DFT results

1. tetragonal AuCsI3 [I4/mmm], -2.4% biaxial strain in the (100) plane: PBE E_strain 2.552 meV atom⁻¹, half-trace of the in-plane stress tensor (compression negative) -0.393 GPa